Computed values

1. bismuth oxyselenide [I4/mmm]: r²SCAN with the gap of HSE06, with independent particles film extinction coefficient at 365 nm 1.37, n_film(365 nm) 4.10